At the PBEsol level, Ni₂GaAl₂ (P3m1) shows an atomic volume of 13.4 Å3/atom.
At the HSE06@PBE level, KNbSe3 (R3m) shows a calculated lowest direct bandgap of 1.657 eV.
At the PBE+D3(BJ) level, TiMoSe4 (P-6m2) (+1% uniaxial strain along [0001]) (remark: doubtful) shows a near-Fermi-level density of states (DOS, window half-width ≈ 0.2 eV) of 0.223 states/eV per atom.
According to PET-OMAD-S (machine-learned potential), CuAu-type In₀.₅Ga₀.₅P has an atomic volume of 22.7 Å3/atom.
According to WC, Zr₃VC₄ (Pm3̄m) (biaxially strained by +2% in the (110) plane, cell otherwise fixed) has a calculated band gap of 0.00 eV.
According to PBE, NaHTeO4 (P21/c) has an atomic volume of 14.9 Å3/atom.
According to PBE, zinc aluminate spinel ((001) biaxial strain, ε = +1.5%) has a static εr of 9.7. Measurements on unstrained ZnAl2O4 (Fd-3m) find a static permittivity of 8.5 (ceramic, at 12.3 GHz).
At the PET-MAD-S 1.6 (machine-learned potential) level, ordered ZnS₀.₅Se₀.₅ (Pmn2₁) (remark: without LO-TO splitting) shows a maximum zone-center phonon frequency (no LO-TO splitting) of 312 cm^-1.